Pd2PtAu2 in C2/m by r2SCAN meta-GGA => magnetisation μ0M 0.067 T, spin polarization P at the Fermi energy -22 %
GdPaTe4 in Imm2 by r2SCAN+rVV10 => magnetisation μ0M 0.53 T, spin polarization P at the Fermi energy 42 %
ScTiFe4 in F-43m, #216 by r2SCAN meta-GGA => magnetisation μ0M 0.95 T, spin polarization P at the Fermi energy -24 %
Ba6Sr5Mg in Immm, #71 by r2SCAN meta-GGA => magnetisation μ0M 0.007 T, spin polarization P at the Fermi energy -2 %
Cs2NaFe(CN)6 in P21/c by r2SCAN meta-GGA => magnetisation μ0M 0.037 T
Eu4OCl6 in P63mc by r2SCAN+rVV10 => magnetisation μ0M 1.22 T
LiPuI3 in P2_1/m, #11 by r2SCAN+rVV10 => magnetisation μ0M 0.38 T
YMg4Co in Pmma, #51 by r2SCAN meta-GGA => magnetisation μ0M 0.081 T, spin polarization P at the Fermi energy 26 %
K2GdCl5 in Pnma, #62 by r2SCAN+rVV10 => magnetisation μ0M 0.39 T
Y2VZnN in P4/mmm by r2SCAN meta-GGA => magnetisation μ0M 0.28 T, spin polarization P at the Fermi energy -26 %
Hf2ZrCo2Si3 in Cmcm, #63 by r2SCAN meta-GGA => magnetisation μ0M 0.14 T, spin polarization P at the Fermi energy -34 %
Ba3TlBr in P2_1/m, #11 by r2SCAN+rVV10 => magnetisation μ0M 0.024 T, spin polarization P at the Fermi energy 52 %